r2SCAN molecular dynamics gives one impact of a neutral 25 eV Ar atom on GaN(0001) partially Cl-terminated, 3 Cl to every 4 top-layer Ga (incident along the normal, aimed at a point 0.1 Å from the highest Ga atom, on a line that passes 1.78 Å from Cl 1.8 Å above the top and 1.85 Å from Cl 1.8 Å above the top, slab at 0 K) (remark: the total energy wasn't well conserved; one trajectory, not a mean) a greatest recoil energy of any of the slab's N atoms of 0.78 eV, a greatest recoil energy of any of the slab's Ga atoms of 6.70 eV and a greatest recoil energy of any of the slab's Cl atoms of 3.09 eV.